First-principles data

Q: What does RPBE//r2SCAN+rVV10 give for the reaction Al-O-H* + GaMe3 → Al-O-GaMe2* + CH4 (next cycle's ligand exchange; following O-H* + AlMe3 → O-AlMe2* + CH4 and then O-AlMe2* + H2O → O-AlMe(OH)* + CH4 and then O-AlMe(OH)* + H2O → O-Al(OH)2* + CH4; the grafted Al is bonded to one O and one OH of the surface) on α-cristobalite SiO<sub>2</sub>(101) slab with 4.9 single Si–OH groups per square nanometer of surface (lateral cell size 1.63 nm²) (remark: not checked against measurements; the reference surface relaxed to a lower form; the starting fragment isn't quite the equation's)?
A: The reactant E<sub>ad</sub> (negative for exothermic adsorption) is -0.21 eV, the overall reaction energy ΔE (isolated reactants → isolated products) is -1.58 eV, the net energy change for adsorption plus surface reaction, starting from separated reactants and excluding product desorption is -1.45 eV and the desorption energy of the gaseous byproduct is -0.13 eV.